## near-interfacial silicon vacancy in a SiO₂/Si₀.₇₅Ge₀.₂₅ heterostructure ((001) orientation, Si₀.₇₅Ge₀.₂₅ strained in plane to match silicon), at a depth of 4.8 Å in the Si₀.₇₅Ge₀.₂₅ from interface 2, with 1 Ge + 3 Si as nearest neighbors
HISS results
remark: one site in one model; a nearby site is lower; a lower state of another sort isn't counted; the same calculation in HSE06 missed its lab check
+1/0 trap level above the Si₀.₇₅Ge₀.₂₅ valence band edge: 0.10 eV
0/-1 trap level above the Si₀.₇₅Ge₀.₂₅ valence band edge: 0.68 eV

## P on Si's site with added H near the interface of HfO2/SiO2 on Si0.75Ge0.25(001) strained to Si, 3.1 Å deep in Si₀.₇₅Ge₀.₂₅, from interface 1 at its top (001) face bordering SiO₂
HISS results
remark: one site in one model; the passivant doesn't stay bonded at the defect; the same calculation in HSE06 missed its lab check
+2/0 trap level above the Si₀.₇₅Ge₀.₂₅ valence band edge: 0.01 eV

## H_i near the interface of Si₀.₇₅Ge₀.₂₅ pseudomorphically grown on Si(001), interface 1, 1.3 Å deep in Si, 2 bonded Si neighbours when charged +1, 1 when charged -1
HSE results
remark: one site in one model; a metastable level; this method missed its lab check
+1/0 trap level above the Si₀.₇₅Ge₀.₂₅ valence band edge: 0.67 eV
E_CBM(Si₀.₇₅Ge₀.₂₅) − ε(+1/0): 0.25 eV
defect level (+1/0) above EV of silicon: 0.93 eV
(+1/0) charge transition level below the CBM of Si: 0.20 eV
0/-1 trap level above the Si₀.₇₅Ge₀.₂₅ valence band edge: 0.37 eV
E_CBM(Si₀.₇₅Ge₀.₂₅) − ε(0/-1): 0.54 eV